Computed values

ωB97X-D3(BJ) run on gaseous SeOF3, name: trifluorooxoselenium finished: θ_max(F–Se–O) = 108 °
ωB97X-D3(BJ) run on gaseous SeOF3⁻, singlet, anion of: trifluorooxoselenium finished: θ_max(F–Se–O) = 104 °